{"formula": "VNiGa", "sg": "I4mm, tetragonal", "xc": "PBEsol", "remark": "without LO-TO splitting", "ω_max(Γ) [cm⁻¹]": 268}
{"formula": "AgMg2BO4", "sg": "I-42m, tetragonal", "xc": "PET-OMat-S (machine-learned potential)", "remark": "without LO-TO splitting", "ω_max(Γ) [cm⁻¹]": 831}